Simulation summary

hybrid DFT (HSE06) gives a neutral P vacancy in YbNi4P2 (P42/mnm) (28-atom cell, from the pure elements) (remark: doubtful: it includes the strain energy of another functional's geometry) a formation energy of 3.10 eV.
MACE-MPA-0 (machine-learned potential) predicts that the point defect v$_{\mathrm{Co}}^{0}$ in LaCoN$_3$ (C2/m, No. 12) (30 atoms per supercell, pure elements as reference) has a formation energy of 0.83 eV.
MACE-MPA-0 (machine-learned potential) gives the point defect v$_{\mathrm{Pd}}^{0}$ in YPd$_4$Ga$_8$ (C2/m, No. 12) (26 atoms per supercell, pure elements as reference) a formation energy of 1.23 eV.
DFT (PBEsol) predicts that the point defect Al$_{\mathrm{Cu}}^{0}$ (next to 4 Al, 2 Cu and 2 V) in VCu$_5$Al$_2$ (Pmmm, No. 47) (32 atoms per supercell, pure elements as reference) has a formation energy of 0.25 eV.
rVV10 gives the point defect Te$_{\mathrm{i}}^{0}$ in Sn$_2$BiSb$_3$Te$_8$ (Cm, No. 8) (42 atoms per supercell, pure elements as reference) a formation energy of 1.53 eV.
r²SCAN+rVV10 gives a neutral O vacancy in K4OBr2 (I4/mmm) (35-atom cell, from the pure elements) a formation energy of 5.05 eV.
optPBE-vdW gives the point defect v$_{\mathrm{Y}}^{0}$ (6-fold site) in Y$_8$Si$_3$Te$_3$Se (R$\bar{3}$m, No. 166) (30 atoms per supercell, pure elements as reference) (remark: doubtful: it includes the strain energy of another functional's geometry) a formation energy of 4.00 eV.
SCAN+rVV10 predicts that the point defect v$_{\mathrm{Al}}^{0}$ (site 1 of 2) in ordered Ga$_{0.5}$Al$_{0.5}$Sb (C222, No. 21) (24 atoms per supercell, pure elements as reference) (remark: doubtful: it includes the strain energy of another functional's geometry) has a formation energy of 2.58 eV.
hybrid DFT (HSE06) gives the point defect Nb$_{\mathrm{Pd}}^{0}$ in NbRhPtPd (I$\bar{4}$m2, No. 119) (32 atoms per supercell, pure elements as reference) (remark: doubtful: it includes the strain energy of another functional's geometry) a formation energy of -0.17 eV.
DFT (LDA) predicts that the point defect v$_{\mathrm{Al}}^{0}$ in YSc$_2$AlN$_4$ (R$\bar{3}$m, No. 166) (32 atoms per supercell, pure elements as reference) (remark: doubtful: it includes the strain energy of another functional's geometry) has a formation energy of 8.14 eV.
hybrid DFT (HSE06) predicts that the point defect v$_{\mathrm{Sn}}^{0}$ (next to 3 Rh) in Mg$_4$IrRhSn$_2$ (P$\bar{6}$m2, No. 187) (32 atoms per supercell, pure elements as reference) (remark: doubtful: it includes the strain energy of another functional's geometry) has a formation energy of 3.09 eV.
DFT (LDA) predicts that the point defect v$_{\mathrm{Ag}}^{0}$ (site 1 of 2) in Ba$_2$Ag (P31m, No. 157) (Ba-rich limit, 27-atom supercell) (remark: doubtful: it includes the strain energy of another functional's geometry) has a formation energy of 1.13 eV.
hybrid DFT (HSE06) gives a neutral Sn-on-Se antisite in TiSn3S6Se2 (C2) (24-atom cell, from the pure elements) (remark: doubtful: it includes the strain energy of another functional's geometry) a formation energy of 1.12 eV.
DFT (r2SCAN) predicts that the point defect Cd$_{\mathrm{Th}}^{0}$ in ThCdNAs (R$\bar{3}$m, No. 166) (32 atoms per supercell, pure elements as reference) has a formation energy of 7.50 eV.
SG4 predicts that a neutral Sr interstitial in SrRh6GeAs3 (P-6m2) (33-atom cell, from the pure elements) (remark: doubtful: it includes the strain energy of another functional's geometry) has a formation energy of 6.33 eV.
hybrid DFT (HSE06) predicts that the point defect v$_{\mathrm{Te}}^{0}$ in Pb$_3$Se$_2$Te (P$\bar{3}$m1, No. 164) (24 atoms per supercell, pure elements as reference) (remark: doubtful: it includes the strain energy of another functional's geometry) has a formation energy of 2.42 eV.